HSE06@PBE run on ordered InGa0.5Al0.5O3 in R3, neutral In antisite on the Al site (InAl), 40-atom supercell finished: calculated maximum gap around the Fermi energy = 3.341 eV, calculated gap between the highest occupied and lowest unoccupied levels = 3.341 eV